First-principles data

Hf0.5Zr0.5O2 in space group Pca2₁ (No. 29), (111) film at -1% biaxial strain, one quasi-random Hf16Zr16O64 cell, single domain, axis 1 the long one and 3 along the polarization as counted from fluorite
functional: r2SCAN+rVV10
remark: not checked against measurements
elastic constant C11: 423 GPa
elastic constant C22: 413 GPa
elastic constant C33: 393 GPa
elastic constant C23: 136 GPa
elastic constant C13: 128 GPa
elastic constant C12: 170 GPa

polar orthorhombic (Pca21) HfO2 with Ba on 3.12% of the cation sites and compensating vacancies on 1.56% of the O sites, (111) film at +3% biaxial strain, one quasi-random Hf31BaO63 cell, single domain, axis 1 the long one and 3 along the polarization as counted from fluorite
functional: r²SCAN
remark: not checked against measurements
elastic constant C11: 40 GPa
elastic constant C22: 308 GPa
elastic constant C33: 294 GPa
elastic constant C23: 58 GPa
elastic constant C13: -52 GPa
elastic constant C12: -8 GPa

La-doped wurtzite AlN with La on 33.3% of cation sites, (0001) film at -1% biaxial strain, one quasi-random Al32La16N48 cell, single domain
functional: GGA-PBEsol
remark: not checked against measurements
elastic constant C11: 196 GPa
elastic constant C12: 114 GPa
elastic constant C13: 101 GPa
elastic constant C33: 233 GPa
elastic constant C44: 38 GPa

polar orthorhombic (Pca21) ZrO2 with Ge on 6.25% of the cation sites, (001) film at +1% biaxial strain, one quasi-random Zr30Ge2O64 cell, single domain, axis 1 the long one and 3 along the polarization as counted from fluorite
functional: GGA-PBEsol
remark: not checked against measurements
elastic constant C11: 260 GPa
elastic constant C22: 350 GPa
elastic constant C33: 352 GPa
elastic constant C23: 124 GPa
elastic constant C13: 86 GPa
elastic constant C12: 95 GPa

Sc-doped wurtzite GaN with Sc on 37.5% of cation sites, stress-free, one quasi-random Ga30Sc18N48 cell, single domain
functional: HSE06
remark: not checked against measurements
elastic constant C11: 286 GPa
elastic constant C12: 138 GPa
elastic constant C13: 125 GPa
elastic constant C33: 224 GPa
elastic constant C44: 80 GPa

Be-doped wurtzite ZnO with Be on 41.7% of cation sites, stress-free, one quasi-random Zn28Be20O48 cell, single domain
functional: LDA
remark: not checked against measurements
elastic constant C11: 275 GPa
elastic constant C12: 136 GPa
elastic constant C13: 123 GPa
elastic constant C33: 299 GPa
elastic constant C44: 62 GPa

wz-AlN:Be,Zr with 16.7% Be and 16.7% Zr as percentages of all cation sites, stress-free, one quasi-random Al32Be8Zr8N48 cell, single domain
functional: HSE06
remark: not checked against measurements
elastic constant C11: 302 GPa
elastic constant C12: 136 GPa
elastic constant C13: 128 GPa
elastic constant C33: 267 GPa
elastic constant C44: 108 GPa

hexagonal wurtzite AlN with a cation-site Zn fraction of 8.33% and an anion-site O fraction of 8.33%, stress-free, one quasi-random Al44Zn4N44O4 cell, single domain
functional: LDA
remark: not checked against measurements
elastic constant C11: 373 GPa
elastic constant C12: 139 GPa
elastic constant C13: 112 GPa
elastic constant C33: 360 GPa
elastic constant C44: 106 GPa